Calculated properties

Compound	System	Theory	Remark	Reaction energy for separately adsorbed reactants and products [eV]
the reaction Hf(NH)Br4* → Hf(NH)Br3* + Br* on Hf/N-terminated HfN(100)	-	rev-vdW-DF2	this method puts whole depositions too far uphill	-0.66
reaction Si2H6* → 2 SiH3* on Ru/Si-terminated CsCl-type RuSi(110) precovered with 12.3 F per nm²	periodic surface cell of 0.97 square nanometres	RPBE//rev-vdW-DF2	not checked against measurements; the surface itself rearranges; the layer rearranges into a lower form than its reference; an adsorbed state may be short-lived; it may split as it lands; the layer has a lower arrangement that the search missed; may include a further rebuilding of the surface	0.69